| crystal | space group | system | method | remark | result |
|---|---|---|---|---|---|
| wurtzite zinc(II) oxide | P63mc, #186 | palladium-on-zinc substitution (Pd_Zn), charge 0, spin 1, about Cs symmetry | r2SCAN on HSE06 geometries | - | net spin on all the O atoms 0.63 electrons; net spin on all the Pd atoms 1.32 electrons; net spin on all the Zn atoms 0.05 electrons |
| quartz (silicon dioxide) | P3221, #154 | oxygen–zirconium complex (O_i–Zr_Si), charge +1, spin 1/2, about C1 symmetry | PBEsol on HSE06 geometries | - | net spin on all the O atoms 1.00 electrons; net spin on all the Si atoms 0.01 electrons; net spin on all the Zr atoms 0.00 electrons |
| monoclinic zirconium oxide | P21/c, #14 | yttrium–yttrium complex (Y_Zr–Y_Zr), charge -1, spin 1/2, about C1 symmetry | DD-PBE0 on HSE06 geometries | this charge is never the stable one | net spin on all the O atoms 1.03 electrons; net spin on all the Y atoms -0.01 electrons; net spin on all the Zr atoms -0.02 electrons |
| tetragonal strontium titanium oxide | - | osmium-on-titanium substitution (Os_Ti), charge 0, spin 1, about C1 symmetry | DD-PBE0 on HSE06 geometries | some of the distortion may be the host's own | net spin on all the O atoms 0.61 electrons; net spin on all the Os atoms 1.33 electrons; net spin on all the Sr atoms 0.01 electrons; net spin on all the Ti atoms 0.05 electrons |
| anatase titania | I41/amd, #141 | yttrium-on-titanium substitution (Y_Ti), charge 0, spin 1/2, about C2v symmetry | HSE06 | a lower, rearranged state exists | net spin on all the O atoms 1.05 electrons; net spin on all the Ti atoms -0.05 electrons; net spin on all the Y atoms 0.00 electrons |